DFT results

formula & space group & system & theory & remark & result \\
\hline
PtRhMo3W3 & P-4m2 & - & PBEsol & - & density of electronic states g(E) within roughly 0.4 eV on either side of the Fermi level 0.915 states/eV per atom \\
Nb2Ti5C6N & P1 & neutral V_Ti center (site 5 of 5), supercell size: 28 atoms & r2SCAN+rVV10 & - & density of electronic states g(E) within roughly 0.4 eV on either side of the Fermi level 0.224 states/eV per atom \\
PdMnP & P31m & neutral V_P center (3-fold site), supercell size: 27 atoms & SCAN+rVV10 & - & density of electronic states g(E) within roughly 0.4 eV on either side of the Fermi level 0.558 states/eV per atom; spin polarization around the Fermi energy -22.31 %; net spin magnetic moment per cell 28.54 μB; max. atomic spin moment m_s 3.724 μB \\
PbNi3 & Pm-3m & - & optPBE-vdW & doubtful: the average over energy may be far from the value at the Fermi level itself, and can even change the other way & density of electronic states g(E) within roughly 0.4 eV on either side of the Fermi level 0.924 states/eV per atom \\